Computed values

| Formula | Space group | System | Method | Computed band gap [eV] |
|---|---|---|---|---|
| GaNiY2 | P4/mmm | - | DFT (LDA) | 0.00 |
| SnMg2SiN4 | I-4 | - | DFT-PBEsol | 2.09 |
| LiPd5As | P4/mmm | - | SCAN | 0.00 |
| Bi2TmO4Br | P4/mmm | -0.75% biaxial strain in the (001) plane | hybrid DFT (HSE06) | 0.00 |
| Mo3Nb2Ti | Amm2 | - | HSE12s | 0.00 |
| SnSb4Se7 | P-3m1 | - | hybrid DFT (HSE06) | 0.29 |
| ZnCs4P2 | R-3m | - | PBEsol+D3(BJ) | 0.80 |
| GeSi5C5Sn | P3m1 | +1.6% biaxial strain in the (0001) plane, other dimensions held | TM | 0.00 |